Computed values

| Crystal | Case | Functional | Remark | Soft-mode share of the a-axis lattice permittivity | Fraction of the b-axis ionic permittivity due to the soft mode | Δε_soft/ε_ion along c |
|---|---|---|---|---|---|---|
| perovskite CdSnO3 | stress-free, space group Pnma, pseudocubic axes a ≤ b ≤ c | PBEsol | the same calculation in r2SCAN+rVV10 missed its lab check; the gap is narrow, which makes responses unsure | 0.11 | 0.11 | 0.91 |
| BaSnO3 perovskite | (001) film at +2% biaxial strain, space group Fmmm, pseudocubic axes a ≤ b | PBEsol | the same calculation in r2SCAN+rVV10 missed its lab check; its symmetry isn't settled; the gap is narrow, which makes responses unsure; r2SCAN+rVV10 missed a lab check of how strain shifts anatase's soft mode | 0.35 | 0.39 | 0.43 |